Simulation summary

We ran PBE on rhombohedral IrCuAl4 [R-3m, No. 166] and found that its average DOS within approximately ±0.2 eV of the Fermi level is 0.343 states/eV per atom, its shear modulus (VRH average) is 43.82 GPa, its aggregate Young's modulus Y (VRH) is 116.0 GPa, its c11 is 164.2 GPa, its c12 is 75.32 GPa and its c13 is 81.04 GPa. When a (110) slab of tetragonal MnCoAl2 [P4/mmm, No. 123] (5.9 Å thick film) is calculated with PBE, the average DOS within approximately ±0.2 eV of the Fermi level is 0.834 states/eV per atom, the spin polarization around the Fermi energy is -21.11 % and the largest single-site spin moment (m_max) is 3.253 μ_B. When a (11-20) slab of trigonal TaNbN [P3m1, No. 156] (4.6 Å thick film) is calculated with rev-vdW-DF2, the average DOS within approximately ±0.2 eV of the Fermi level is 0.775 states/eV per atom. When the (001) surface of rock-salt AlAs [Fm-3m] (7.9 Å film) is calculated with PBE, the average DOS within approximately ±0.2 eV of the Fermi level is 0.536 states/eV per atom. When a (010) slab of orthorhombic BaPb [Cmcm, No. 63] (12.9 Å thick film) is calculated with PBE, the average DOS within approximately ±0.2 eV of the Fermi level is 0.370 states/eV per atom. When a (100) slab of orthorhombic ordered MoAs0.5P0.5 [Pmn21, No. 31] (8.2 Å thick film) is calculated with r2SCAN, the average DOS within approximately ±0.2 eV of the Fermi level is 0.725 states/eV per atom. When a (001) slab of orthorhombic Ta2NbC3 [Immm, No. 71] (18.9 Å thick film) is calculated with PBE, the average DOS within approximately ±0.2 eV of the Fermi level is 0.378 states/eV per atom. When a (11-20) slab of hexagonal MgReN2 [P63/mmc, No. 194] (4.3 Å thick film) is calculated with r2SCAN, the average DOS within approximately ±0.2 eV of the Fermi level is 0.429 states/eV per atom.